When a regular Si-O bond near the o-Hf$_{0.5}$Zr$_{0.5}$O$_{2}$(100)/a-SiO$_{2}$ interface (0.1 Å into the amorphous SiO2 from interface 2, total charge 0, reaction: among the atoms of Si-O + H2, a step that breaks Si-O and H-H and forms Zr-O, Si-H and O-H) is calculated with r²SCAN + transition-state theory with a kT/h prefactor (remark: one path at one site in one model; a more direct path may be much lower; not checked against measurements), the log10(k$_{f}$/s⁻¹) with zero-point energy correction at 125 °C is -22.5, the log10(k$_{f}$/s⁻¹) with zero-point energy correction at 400 °C is -7.8, the zero-point-corrected log10 of the reverse reaction rate in s⁻¹ at 125 °C is 4.0 and the zero-point-corrected log10 of the reverse reaction rate in s⁻¹ at 400 °C is 7.9.
We ran HSE06 + transition-state theory with a kT/h prefactor on an O vacancy near the interface of SiO2 on Si(001) (model 2) (1.4 Å into the Si from interface 1, total charge 0, reaction: Si-Si + H2S → Si-SH + H-Si) (remark: one path at one site in one model; may include a change elsewhere in the stack; not checked against measurements) and found that its log10(k$_{f}$/s⁻¹) with zero-point energy correction at 125 °C is -0.7, its log10(k$_{f}$/s⁻¹) with zero-point energy correction at 400 °C is 5.1, its zero-point-corrected log10 of the reverse reaction rate in s⁻¹ at 125 °C is -7.9 and its zero-point-corrected log10 of the reverse reaction rate in s⁻¹ at 400 °C is 0.8.
We ran RPBE + transition-state theory with a kT/h prefactor on the silicon dangling-bond defect with one germanium, one oxygen and one silicon neighbor close to the interface of SiO$_{2}$ on Si$_{0.5}$Ge$_{0.5}$(001) strained to the silicon lattice constant (0.7 Å into the Si0.5Ge0.5 from interface 2, total charge 0, reaction: Si-H + HF → Si-F + H2) (remark: one path at one site in one model; not checked against measurements) and found that its log10(k$_{f}$/s⁻¹) with zero-point energy correction at 125 °C is -0.4 and its log10(k$_{f}$/s⁻¹) with zero-point energy correction at 400 °C is 5.3.
When an O vacancy near the interface of amorphous SiO$_{2}$ on monolayer MoS$_{2}$ (3.2 Å into the amorphous SiO2 from interface 1, total charge +1, reaction: Si-H-Si → Si-Si + H on a nearby anion) is calculated with HISS + transition-state theory with a kT/h prefactor (remark: one path at one site in one model; not checked against measurements), the log10(k$_{f}$/s⁻¹) with zero-point energy correction at 125 °C is -16.6 and the log10(k$_{f}$/s⁻¹) with zero-point energy correction at 400 °C is -4.3.
We ran RPBE + transition-state theory with a kT/h prefactor on a Si dangling bond backed by two Si and one Ge near the SiO$_{2}$/Si$_{0.75}$Ge$_{0.25}$(110) interface, with the Si$_{0.75}$Ge$_{0.25}$ strained to Si (0.8 Å into the Si0.75Ge0.25 from interface 2, total charge 0, reaction: Si• + HF → Si-F + H) (remark: one path at one site in one model; the released atom ends up bonded, not free; not checked against measurements) and found that its log10(k$_{f}$/s⁻¹) with zero-point energy correction at 125 °C is -0.4, its log10(k$_{f}$/s⁻¹) with zero-point energy correction at 400 °C is 5.3, its zero-point-corrected log10 of the reverse reaction rate in s⁻¹ at 125 °C is -0.2 and its zero-point-corrected log10 of the reverse reaction rate in s⁻¹ at 400 °C is 5.4.
We ran r²SCAN+rVV10 + transition-state theory with a kT/h prefactor on an O vacancy close to the SiO$_{2}$/Al$_{0.25}$Ga$_{0.75}$N interface for the two polar orientations of Al$_{0.25}$Ga$_{0.75}$N (3.0 Å into the amorphous SiO2 from interface 1, the metal face, (0001), of Al0.25Ga0.75N against SiO2, total charge 0, reaction: Si-Si + H2 → Si-H + H-Si) (remark: one path at one site in one model; not checked against measurements) and found that its log10(k$_{f}$/s⁻¹) with zero-point energy correction at 125 °C is 6.9, its log10(k$_{f}$/s⁻¹) with zero-point energy correction at 400 °C is 9.6, its zero-point-corrected log10 of the reverse reaction rate in s⁻¹ at 125 °C is -9.0 and its zero-point-corrected log10 of the reverse reaction rate in s⁻¹ at 400 °C is 0.2.
When a Ge dangling bond (backed by two Si and one Ge) near the interface of SiO2 on relaxed Si0.25Ge0.75(001) (0.9 Å into the Si0.25Ge0.75 from interface 1, total charge 0, reaction: Ge• + H2O → Ge-OH + H) is calculated with HSE06 + transition-state theory with a kT/h prefactor (remark: one path at one site in one model; the released atom ends up bonded, not free; not checked against measurements), the log10(k$_{f}$/s⁻¹) with zero-point energy correction at 125 °C is 1.8 and the log10(k$_{f}$/s⁻¹) with zero-point energy correction at 400 °C is 6.6.
We ran HSE06 + transition-state theory with a kT/h prefactor on a Si dangling bond (backed by three Si) near the interface of HfO2 on Si(001) (0.6 Å into the Si from interface 1, the upper (001) face of Si against HfO2, total charge 0, reaction: Si-H + H2O → Si-OH + H2) (remark: one path at one site in one model; an end point may not be fully relaxed; not checked against measurements) and found that its log10(k$_{f}$/s⁻¹) with zero-point energy correction at 125 °C is -9.5, its log10(k$_{f}$/s⁻¹) with zero-point energy correction at 400 °C is -0.1, its zero-point-corrected log10 of the reverse reaction rate in s⁻¹ at 125 °C is -8.1 and its zero-point-corrected log10 of the reverse reaction rate in s⁻¹ at 400 °C is 0.7.